Calculated properties

SnGe3S8 in P-4, in the unit cell of SnGe3Se8
functional: GGA-PBEsol
mean distance to the nearest neighbour: 2.263 Å
mean distance from the S site to its 2 nearest neighbours: 2.298 Å

Si2CSn in Fmm2, (001) biaxial strain, ε∥ = +3.6%, ε⊥ = 0
functional: r²SCAN
mean distance to the nearest neighbour: 2.034 Å
shortest distance from Si to its first shell of neighbours: 1.950 Å
longest distance from Si to its first shell of neighbours: 1.950 Å

Mg4Si3GeN8 in P1, [010] axis strained by +2.4%, remaining dimensions unchanged
functional: r²SCAN
mean distance to the nearest neighbour: 1.841 Å
shortest distance from Si to its first shell of neighbours: 1.742 Å
longest distance from Si to its first shell of neighbours: 1.786 Å

GaCd2AgTe4 in I-42m, (001) biaxial strain, ε∥ = +1%, ε⊥ = 0
functional: HSE
mean distance to the nearest neighbour: 2.729 Å
shortest distance from Ag to its first shell of neighbours: 2.848 Å
longest distance from Ag to its first shell of neighbours: 2.848 Å

BaNa2La in P4/mmm, on the lattice of BaCa2La
functional: GGA-PBEsol
mean distance to the nearest neighbour: 3.771 Å
mean distance from the Na site to its 13 nearest neighbours: 4.008 Å

full-Heusler BiAuSr2, in the unit cell of Sr2AuSb
functional: r²SCAN
mean distance to the nearest neighbour: 3.413 Å
mean distance from the Bi site to its 8 nearest neighbours: 3.413 Å

AgPdHf2 in P4/mmm, in the unit cell of Lu2PdAg
functional: GGA-PBEsol
mean distance to the nearest neighbour: 2.960 Å
mean distance from the Hf site to its 14 nearest neighbours: 3.184 Å

Sn2CdZnP2As2 in C2, [001] axis strained by +3%, remaining dimensions unchanged
functional: r²SCAN
mean distance to the nearest neighbour: 2.503 Å
shortest distance from Sn to its first shell of neighbours: 2.557 Å
longest distance from Sn to its first shell of neighbours: 2.634 Å

Ga3P2As in Pmn2_1, in the unit cell of Al3P2As
functional: r²SCAN
mean distance to the nearest neighbour: 2.379 Å
mean distance from the Ga site to its 4 nearest neighbours: 2.399 Å

K3CsTe2 in P-4m2, in the unit cell of CsK3Se2
functional: r²SCAN
mean distance to the nearest neighbour: 3.399 Å
mean distance from the Te site to its 8 nearest neighbours: 3.426 Å

HgPtTi in P4/nmm, [100], [001] shear strain component = +1.2%
functional: r²SCAN
mean distance to the nearest neighbour: 2.738 Å
shortest distance from Pt to its first shell of neighbours: 2.622 Å
longest distance from Pt to its first shell of neighbours: 2.972 Å

HgAg2Br2I2 in P1, (010) biaxial strain, ε∥ = +1.5%, ε⊥ = 0
functional: r²SCAN
mean distance to the nearest neighbour: 2.734 Å
shortest distance from Ag to its first shell of neighbours: 2.707 Å
longest distance from Ag to its first shell of neighbours: 2.850 Å

Al3ZnLa in I-4m2, in the unit cell of LaZnGa3
functional: GGA-PBEsol
mean distance to the nearest neighbour: 2.663 Å
mean distance from the Al site to its first shell of neighbours: 2.538 Å

CoPtSi in F-43m, on the lattice of IrPtSi
functional: r²SCAN
mean distance to the nearest neighbour: 2.444 Å
mean distance from the Co site to its 4 nearest neighbours: 2.444 Å

Ag2Sr2AsPO8 in Amm2, [010] axis strained by +2%, remaining dimensions unchanged
functional: r²SCAN
mean distance to the nearest neighbour: 1.846 Å
shortest distance from Ag to its first shell of neighbours: 2.301 Å
longest distance from Ag to its first shell of neighbours: 2.563 Å

Ni3Sc2Y in P4/mmm, in the unit cell of YSc2Pd3
functional: r²SCAN
mean distance to the nearest neighbour: 2.857 Å
mean distance from the Ni site to its first shell of neighbours: 3.067 Å

Ga5InSb6 in P3m1, (10-10) biaxial strain, ε∥ = -3%, ε⊥ = 0
functional: r²SCAN
mean distance to the nearest neighbour: 2.613 Å
shortest distance from In to its first shell of neighbours: 2.713 Å
longest distance from In to its first shell of neighbours: 2.755 Å

hexagonal Ga2S3 in P61, +2% biaxial strain in the (11-20) plane
functional: GGA-PBEsol
remark: doubtful
mean distance to the nearest neighbour: 2.255 Å
shortest distance from Ga to its first shell of neighbours: 2.206 Å
longest distance from Ga to its first shell of neighbours: 2.346 Å

ZnMgSrSi2 in I-4m2, in the unit cell of SrAgZnSi2
functional: r²SCAN
mean distance to the nearest neighbour: 2.638 Å
mean distance from the Mg site to its 4 nearest neighbours: 2.595 Å

MoIrSi in Imma, on the lattice of MoIrAl
functional: r²SCAN
mean distance to the nearest neighbour: 2.479 Å
mean distance from the Si site to its 11 nearest neighbours: 2.732 Å

wurtzite gallium(III) nitride, (11-20) biaxial strain, ε∥ = +3%, ε⊥ = 0
functional: r²SCAN
mean distance to the nearest neighbour: 1.976 Å
shortest distance from Ga to its first shell of neighbours: 1.976 Å
longest distance from Ga to its first shell of neighbours: 2.003 Å

Sn3Ge8Si in P3m1, [11-20], [0001] shear strain component = +4.5%
functional: r²SCAN
mean distance to the nearest neighbour: 2.493 Å
shortest distance from Sn to its first shell of neighbours: 2.577 Å
longest distance from Sn to its first shell of neighbours: 2.663 Å

TaAlCo4 in F-43m, on the lattice of TaNiCo4
functional: r²SCAN
mean distance to the nearest neighbour: 2.447 Å
mean distance from the Al site to its 16 nearest neighbours: 2.759 Å

BiSb3SeTe5 in Pm, in the unit cell of InSb3SeTe5
functional: r2SCAN+D3(BJ)
mean distance to the nearest neighbour: 2.981 Å
mean distance from the Bi site to its 6 nearest neighbours: 3.090 Å